DFT-PBE gives SnSi4C5 (space group R3m) a formation energy per atom of 0.05 eV/atom.
rev-vdW-DF2 predicts that ZnSn3O4 (space group P4mm, #99) has a formation energy per atom of -1.36 eV/atom.
r2SCAN+rVV10 predicts that Pb2AlTaO6 (space group P4/mmm) (remark: doubtful: it includes the strain energy of another functional's geometry) has a formation energy per atom of -2.52 eV/atom.
PET-OMat-S (machine-learned potential) gives NaInTe2 (space group I4/mcm, #140) a formation energy per atom of -0.59 eV/atom.